Calculated properties

[PBEsol] tetragonal Mn2TiSc (space group P4/mmm): formation energy from the elements = -0.1 eV atom⁻¹
[r²SCAN+D3(BJ)-ATM] tetragonal ordered Hf0.5Ti0.5Zn2Al3 (space group I-42m): formation energy from the elements = -0.1 eV atom⁻¹